compound  symmetry  case  method  remark  result
porous organosilicate glass (SiCOH) with two methyl groups to three Si (modelled as Si27C18O45H54)  -  one Ar atom, at one cell's lowest site, centred 2.95 Å from the nearest atom of the undisturbed glass, closest contact Ar to H 2.99 Å  r2SCAN+rVV10  not checked against measurements; the glass is a bond-switching model  incorporation energy relative to the isolated gas species (negative if bound) -0.18 eV; ΔZPE of dissolution 0.01 eV
OH⁻-induced Si–C bond scission in Si(OH)₂F–CH₃ (low-k OSG cluster model) in aqueous solution  -  3 additional explicit water molecules, 1 M etchant, associative mechanism  LC-ωPBE-D3(BJ)/SMD//B3LYP-D4  this method missed its lab check; the change with temperature is unreliable  log₁₀(k_TST/s⁻¹) per bond (80 °C, [etchant] = 1 M) -9.0
two-atom system of uncharged F and Te in free space  -  lowest state found, E(AB) − E(A) − E(B)  scalar-relativistic LDA  not checked against measurements  E_int at R = 1.1 Å 40.99 eV; E_int at R = 1.2 Å 21.90 eV; E_int at R = 1.3 Å 10.33 eV; E_int at R = 1.4 Å 3.413 eV; E_int at R = 1.5 Å -0.649 eV; E_int at R = 1.6 Å -2.956 eV
a 5-atom Sb cluster on Ru(0001)  -  lowest form found, unreacted with the surface  r2SCAN+rVV10  this method missed its lab check  energy per atom to break the cluster up completely into isolated adatoms on the surface 0.00 eV; per-atom atomization energy of the supported cluster, to free atoms and the bare surface 4.71 eV; dissociation energy into adsorbed 3-atom and 2-atom clusters -0.16 eV
reaction CuCl* + BH2* → Cu* + BH2Cl* on Cu(111)  -  -  harmonic transition-state theory on RPBE//rev-vdW-DF2  the saddle is only one stage's, and another may be higher; DFT didn't follow the whole path  base-10 logarithm of the per-site forward rate constant in s⁻¹ at 200 °C and unit coverages 10.8; base-10 logarithm of the per-site forward rate constant in s⁻¹ at 300 °C and unit coverages 11.1; base-10 logarithm of the per-site forward rate constant in s⁻¹ at 400 °C and unit coverages 11.3; log10 of the reverse rate constant in s⁻¹ at 300 °C, per site at unit coverages 11.6
first transition state of the Si-N bond-breaking wet-etch reaction between aqueous NH₃ and Si(NHSiH₃)₂(OH)-NHSiH₃ (SiN_x cluster model)  -  3 further explicit waters, etchant at 1 mol/L, associative path; at this point: Si-N forms  ωB97M-V/SMD//B3LYP-D4  -  WBI(Si–N_leaving) 0.45; IAO charge on the central Si atom 1.74 e; q_IAO(leaving N) -0.93 e; WBI of the forming Si–N bond 0.17
gaseous [ZnCl(OiPr)]2  -  -  PBE0-D3(BJ)  -  total dipole moment 0.06 D; orbital energy of the HOMO -8.12 eV; calculated H-L gap 6.99 eV; zero-point vibrational energy (ZPVE) 524.8 kJ mol⁻¹; standard molar entropy at 298 K 583 J/(mol K); harmonic frequency of the strongest IR band 1153 1/cm
bare W(110) versus amorphous SiO2 with 4.1 OH per nm²  -  initial uptake of MoOCl4 after the inhibitor bis(dimethylamino)dimethylsilane (100 Pa; a full layer wherever it stays), precursor at 10 Pa  transition-state theory on r2SCAN+rVV10 (no better than guessing on published processes)  this method missed its lab check on sticking probabilities; first steps on ideal surfaces, not a film's selectivity; one patch of a glass that a learned potential made; the slab has a lower form; this approach missed its lab check on selectivity; uptake on W(110) is rough  log10 of the uptake rate ratio of W(110) to SiO₂ at 250 °C 7.6
surface reaction NH₃* → NH₂* + H* over Ir(111) in the presence of 1.9 adsorbed acac groups per nm²  -  1.61 nm² cell, acac: acetylacetonate  rev-vdW-DF2  this method missed its lab check on clean surfaces' barriers  activation energy (Ea) relative to the adsorbed reactant state 1.34 eV; ETS − E(separately adsorbed products) 0.77 eV
potarite (PdHg)  P4/mmm  -  RPBE + Boltzmann transport with electron-phonon scattering  the same calculation in r2SCAN missed its lab check on Hall coefficients for a constant mean free path  295 K ordinary Hall coeff. (low field, B along a, − for electrons, + for holes) -0.957 ×10⁻¹⁰ m³/C; initial slope dρ_H/dB of the ordinary Hall resistivity at 295 K for B ∥ c (negative if electron-like) 0.524 ×10⁻¹⁰ m³/C; orientationally averaged weak-field ordinary Hall coefficient at 295 K -0.463 ×10⁻¹⁰ m³/C; phonon-limited Hall mobility at 295 K from direction-averaged transport coefficients 9.1 cm2/V·s
the gas-phase dissociation CF3OCH3⁺ → CF3OCH2 + H⁺  -  parent molecule: methyl trifluoromethyl ether  ωB97M-V//ωB97X-D3(BJ)  not checked against measurements  dissociation energy (T = 0 K) 6.37 eV
dried amorphous SiO2, with strained, exposed Si and 1.4 free OH per nm²  -  reaction [C6H5N]H* + HfCl4 → [C6H5N]HfCl3* + HCl at a full inhibitor layer of aniline (bound by aniline → C6H6N* + H*; 1.4 per nm²), 1.45 nm² cell  rev-vdW-DF2//r2SCAN+rVV10  not checked against measurements; from a constrained structure, not a true saddle; one patch of a glass that a learned potential made; the slab has a lower form  TS energy relative to separated reactants 0.50 eV; activation energy from the adsorbed state 1.40 eV